Computed values

When an O vacancy with added 2 H near the interface of monoclinic HfO2(001) on amorphous SiO2 (2.0 Å into the amorphous SiO2 from interface 1) is calculated with TASK (remark: one site in one model; shallow levels aren't counted; the passivant doesn't stay bonded at the defect), the most stable charge state for E_F at the valence band maximum of monoclinic HfO₂ is 4 e and the charge state of lowest formation energy, Fermi level at the CBM of monoclinic HfO₂ is 0.00 e.